First-principles data

At the DFT (r2SCAN) level, Sn$_{6}$Pb$_{2}$SSe$_{5}$Te$_{2}$ (Pm, no. 6) (remark: doubtful: the k-points may have missed a band edge, or a crossing of bands) shows an electron effective mass m* of 0.28 m0.
According to PBE+D3(BJ), high quartz (silicon(IV) oxide) (+1.5% uniaxial strain along [1-100], other dimensions held) has an electron effective mass m* of 0.53 m0. Experimentally, SiO2 (amorphous) has an electron mass of 0.5 m_e (film, tunnelling effective mass, thermally grown thin oxide, Fowler-Nordheim tunnelling).